DFT results

With B3LYP, we obtain for Sn3Si2 in Cm a theoretical band gap of 1.0 eV.
Calculations on Mo₂SSe₃ in P3̄m1, #164 ((0001) biaxial strain, ε = -0.75%) with LDA yield a theoretical band gap of 0.4 eV.
Calculations on Ge₂As₂Te₅ in P3̄m1, #164 ((0001) biaxial strain, ε = +2%) with rev-vdW-DF2 yield a theoretical band gap of 0.2 eV.
Calculations on Ca₂LaGeP in P4mm, #99 with PBEsol+D3(BJ) yield a theoretical band gap of 0.0 eV.